First-principles data

beta-MgMoO4 [C2/m], Zn substituting for Mo (site 2 of 2), 1 in 4
functional: r2SCAN meta-GGA
remark: doubtful: the cell isn't fully relaxed
total magnetic moment per cell: 4 μB
largest local magnetic moment (spin contribution): 1.094 μB

BaRh2In5, (010) film, about 8 Å thick (on the ordered crystal's own axes), with Mg for the outermost In
functional: HSE06 hybrid DFT
computed E<sub>gap</sub>: 0.00 eV

La-Al-Tl-Sn compound La<sub>3</sub>Al<sub>3</sub>TlSn<sub>2</sub> [Cm]
functional: SevenNet-0 (machine-learned potential)
atomic volume: 27.5 Å3/atom

Cd<sub>3</sub>Zn<sub>5</sub>S<sub>6</sub>Te<sub>2</sub> [P3m1], P<sub>S</sub> (site 2 of 6), 1 out of 18
functional: r2SCAN meta-GGA
cell parameter a: 4.051 Å
cell parameter along the c axis: 26.86 Å
average distance from the dopant site to its 4 nearest neighbors: 2.465 Å
per-atom volume change ΔV/V<sub>0</sub>: -0.181 %